First-principles data

A surface Hf atom (bonded to 6 O, and to O of the adsorbate; 1.6 Å below the adsorbate-free surface's top heavy atom) beside the adsorbed product of the step O-AlMeCl* + H2O → O-AlCl(OH)* + CH4 (earlier: AlMe2Cl monomer binds at O-H and loses Me as CH4) on hydroxylated monoclinic HfO2(-111), with 2.3 terminal OH and 2.3 bridging OH per nm² (coverage 0.76 per nm²) was studied in r2SCAN ΔSCF on r2SCAN+rVV10 geometries (remark: its lab check passed, but had no case like this; its calibration, in a metal, may not carry over; the product may have lower forms; less sure for a transition metal in a compound), where its Hf 4f7/2 core-level binding energy (CLBE, from the surface's pre-adsorption vacuum level, aligned to one measured peak) equals 21.55 eV.